Computed values

[HSE06-D3(BJ)//r2SCAN+rVV10] a-HfO2 (6.7 OH/nm²), reaction O-[C4H12NSi]* + MoO2Cl2 → O-MoO2Cl* + [C4H12NSi]Cl at a full inhibitor layer of bis(dimethylamino)dimethylsilane (bound by SiMe2(NMe2)2 + H* → SiC4H12N* + C2H7N; 1.7 per nm²), less one molecule per cell,, slab cell with a surface area of 1.19 nm² (remark: not checked against measurements; one patch of a glass that a learned potential made): apparent barrier (transition state vs. separated reactants) = 0.39 eV, activation energy from the adsorbed state = 1.97 eV, energy change of reaction from isolated reactants to adsorbed products = -0.95 eV, reaction energy to the fully separated products, referenced to the separated reactants = 0.17 eV
[r2SCAN+rVV10] bare Ru(10-10), reaction Hf(NMe2)4 → C8H23HfN4* + H* (by C-H scission; Hf(NMe2)4 = tetrakis(dimethylamido)hafnium), 0.92 nm² cell (remark: crowded by its periodic images; its electronic state is in doubt; r2SCAN+rVV10's magnetism here may be an artefact): atoms-in-molecules (AIM) charge of the reacting Ru atom at the transition state = 0.06 e, atoms-in-molecules (AIM) charge of the reacting C atom at the transition state = 0.21 e, atoms-in-molecules (AIM) charge of the reacting H atom at the transition state = -0.04 e
[transition-state theory on optB88-vdW//r2SCAN+rVV10] clean TiN (100) facet, reaction Ru(EtCp)2 → C14H17Ru* + H* (by C-H scission, on the surface's metal atoms; Ru(EtCp)2 = bis(ethylcyclopentadienyl)ruthenium) at a full inhibitor layer of (dimethylamino)dimethyl(octyl)silane (bound by SiMe2(nOct)(NMe2) → SiC12H28N* + ½ H2; 1.1 per nm²), less one molecule per cell,, 1.78 nm² slab cell, gas phase at 10 Pa (remark: not checked against measurements; assumes that the H is carried off; its electronic state is in doubt; with estimated vibrations): log10 of net reaction events per site per second at 150 °C, disregarding competing reactions = -3.0, log10 of net reaction events per site per second at 250 °C, disregarding competing reactions = -1.5, log10 of net reaction events per site per second at 350 °C, disregarding competing reactions = -1.4
[r2SCAN+rVV10] amorphous SiO2 with 4.1 OH per nm², reaction O-H* + MoO2Cl2 → O-MoO2Cl* + HCl at a full inhibitor layer of phenylphosphonic acid (bound by PhPO3H2 + OH* → PC6H6O3* + H2O; 3.4 per nm²), 1.45 nm² cell (remark: a surface atom is drawn up, over an unknown barrier; an unconfirmed saddle; one patch of a glass that a learned potential made; the slab has a lower form): atoms-in-molecules (AIM) charge of the reacting O atom at the transition state = -1.42 e, atoms-in-molecules (AIM) charge of the reacting H atom at the transition state = 0.60 e, atoms-in-molecules (AIM) charge of the reacting Mo atom at the transition state = 2.59 e, atoms-in-molecules (AIM) charge of the reacting Cl atom at the transition state = -0.73 e
[optB88-vdW//r2SCAN+rVV10] clean W(110), SiH2I2 adsorbed on a full inhibitor layer of butanethiol (bound by BuSH → C4H9S* + ½ H2; 6.1 per nm²), slab cell with a surface area of 1.48 nm² (remark: not checked against measurements): adsorption energy for molecular (undissociated) adsorption, negative if favorable = -0.41 eV
[rev-vdW-DF2//r2SCAN+rVV10] Si0.5Ge0.5(100)-(2×1), with one H on each dimer atom, reaction Ge-H* + GeCl4 → Ge-Cl* + GeHCl3, 1.22 nm² cell (remark: r2SCAN+rVV10 missed its lab check on barriers; a lower path may exist; one random arrangement of the alloy): activation energy from the adsorbed state = 0.97 eV, apparent barrier (transition state vs. separated reactants) = 0.65 eV
[transition-state theory on r2SCAN+rVV10] clean Cu(111), reaction [C7H8N]* + HfCl4 → Cl* + [C7H8N]HfCl3 at a full inhibitor layer of p-toluidine (bound by toluidine → C7H8N* + ½ H2; 4.0 per nm²), less one molecule per cell,, 1.48 nm² slab cell, gas phase at 10 Pa (remark: not checked against measurements; from a constrained structure, not a true saddle; the products lie above the transition state; the top may be a constrained point on the way into the layer; with estimated vibrations): log10 of net reaction events per site per second at 150 °C, disregarding competing reactions = -5.8, log10 of net reaction events per site per second at 250 °C, disregarding competing reactions = -1.2, log10 of net reaction events per site per second at 350 °C, disregarding competing reactions = 0.5
[transition-state theory on rev-vdW-DF2//r2SCAN+rVV10 (no better than guessing on published processes)] TiN(111), with a full layer of NH in the places of the next N versus methylated amorphous SiO2 (a model of SiOCH), with 2.8 Si-CH3 and 1.4 OH per nm², initial uptake of tricarbonyl(2,3-dimethylbutadiene)ruthenium with no inhibitor, at 10 Pa precursor (remark: this method missed its lab check on sticking probabilities; first steps on ideal surfaces, not a film's selectivity; one patch of a glass that a learned potential made; the limits are for a further step that takes 1 s or no time; the slab may have a lower form; this approach missed its lab check on selectivity; uptake on NH-covered TiN may be too low; uptake on SiOCH may be too low): lower limit of log10 of the uptake rate on NH-covered TiN over that on SiOCH (150 °C) = -12.4, lower limit of log10 of the uptake rate on NH-covered TiN over that on SiOCH (250 °C) = -12.2, lower limit of log10 of the uptake rate on NH-covered TiN over that on SiOCH (350 °C) = -11.9, upper limit of log10 of the uptake rate on NH-covered TiN over that on SiOCH (150 °C) = -2.7, upper limit of log10 of the uptake rate on NH-covered TiN over that on SiOCH (250 °C) = 0.5, upper limit of log10 of the uptake rate on NH-covered TiN over that on SiOCH (350 °C) = 1.3
[ωB97M-V//r2SCAN+rVV10] amorphous Si3N4 with 4.3 NH2 and 4.3 NH per nm², carrying the product of Ru(PhEt)(Et-chd) → Ru(PhEt)* + Et-chd, reaction Ru(PhEt)* + H2 → Ru(PhEt)(H2) (which leaves the surface, with the co-reactant's H-H bond parted), slab cell with a surface area of 1.16 nm² (remark: not checked against measurements; a higher saddle may lie on the way; a lower path may exist; a spin crossing wasn't calculated; includes a rearrangement of the surface; its edge-sharing tetrahedra may be unusually reactive; its electronic state is in doubt; one patch of a glass that a learned potential made; the precursor's own reaction is doubtful; the reference surface relaxed to a lower form; the slab has a lower form; the surface rearranged as it relaxed): activation energy from the adsorbed state = 0.69 eV
[r2SCAN+rVV10] amorphous Al2O3 with 7.2 OH per nm² on which Ru(chd)(CO)3 has adsorbed as Ru(chd)(CO)2* with release of CO, reaction Ru(chd)(CO)2* + H2 → Ru(chd)(CO)(H2)* + CO, slab cell with a surface area of 1.11 nm² (remark: one patch of a glass that a learned potential made; the slab has a lower form): atoms-in-molecules (AIM) charge of the reacting Ru atom at the transition state = 0.76 e, atoms-in-molecules (AIM) charge of the reacting C atom at the transition state = 1.10 e
[transition-state theory on rev-vdW-DF2//r2SCAN+rVV10] bare Mo(110), reaction CH3O3S* → CH3* + O3S* at a full inhibitor layer of methanesulfonic acid (bound by MeSO3H → CH3SO3* + ½ H2; 5.9 per nm²), 1.54 nm² cell (remark: r2SCAN+rVV10 missed its lab check on layers' densities and losses; from a constrained structure, not a true saddle; its electronic state is in doubt; other bonds change too; the path was followed in a higher electronic state; the saddle may be that of another motion; with estimated vibrations): log10[k₊ (s⁻¹)] for the forward reaction at 250 °C = 0.6
[rev-vdW-DF2//r2SCAN+rVV10] ZnO(0001) (wurtzite, hydroxylated, bridging OH 5.6/nm²), reaction [C6H5N]H* + MoCl5 → [C6H5N]MoCl4* + HCl at a full inhibitor layer of aniline (bound by aniline + OH* → C6H6N* + H2O; 4.9 per nm²), slab cell with a surface area of 1.44 nm² (remark: not checked against measurements; from a constrained structure, not a true saddle; the polar slab has an unscreened field): apparent barrier (transition state vs. separated reactants) = 3.66 eV